Within r2SCAN+rVV10, the band of the N-C stretch of CH3 bonded to N (mixed with the C-C stretch of CH3 bonded to C; the lower in wavenumber of 2 such; 3 modes per cell) at the reacting site after the step Hf(NEtMe)4 → Hf(NEtMe)3* + NEtMe* on clean Si(100)-p(2×2) with buckled dimers (A_cell = 1.2 nm²) (remark: not checked against measurements; the product may have lower forms) is found to have an infrared band strength per cell for out-of-plane polarisation of 18 km/mol.

Within PBEsol, the band of the N-H stretch of weakly hydrogen-bonded NH bonded to two Si (3 modes per cell) at the reacting site before the step N-H* + HfBr4 → N-HfBr3* + HBr on β-Si3N4(0001) functionalized with NH2 at 6.0/nm² and NH at 6.0/nm² (A_cell = 1.5 nm²) (remark: not checked against measurements; rough, from few k-points) is found to have a sum of the two in-plane components of the infrared intensity per cell of 1300 km/mol.

Within PBEsol, the band of the Mo-O stretch of O bonded to Mo (one mode per cell) at the reacting site after the step O-H* + MoOCl4 → O-MoOCl3* + HCl on SiO2(101) (α-cristobalite, 4.9 single silanols/nm²) (A_cell = 1.6 nm²) (remark: not checked against measurements; the product may have lower forms) is found to have an infrared band strength per cell for out-of-plane polarisation of 10 km/mol.

The band of the O-H stretch of hydrogen-bonded OH bonded to Si (one mode per cell) at the reacting site after the step O-SiH3* + H2O → O-SiH2(OH)* + H2 (earlier: SiH3(NiPr2) binds at O-H and loses NiPr2 as HNiPr2) on amorphous InGaZnO4 with 6.9 OH per nm² (1.2 nm² cell) was studied in r2SCAN+rVV10 (remark: not checked against measurements; one small patch, and a learned potential made the glass; the product may have lower forms), where its infrared band strength per cell for out-of-plane polarisation equals 17 km/mol.

Within rev-vdW-DF2, the band of the antisymmetric deformation of CH3 bonded to Ru (mixed with the antisymmetric deformation of CH3 bonded to In; 2 modes per cell) at the reacting site after the step InMe3 → InMe2* + Me* on O/Ru(0001) at θ = 1/4 ML, hcp hollow sites, (2×2) (A_cell = 1.0 nm²) (remark: not checked against measurements; the product may have lower forms) is found to have an infrared band strength per cell for out-of-plane polarisation of 0.0 km/mol.

Within PBEsol, the band of the antisymmetric C-H stretch of CH3 bonded to N (the highest in wavenumber of 3 such; one mode per cell) at the reacting site after the step Hf(NMe2)4 → Hf(NMe2)3* + NMe2* on bare Ir(111) (1.0 nm² cell) (remark: not checked against measurements; the product may have lower forms) is found to have an infrared band strength per cell for out-of-plane polarisation of 0.4 km/mol.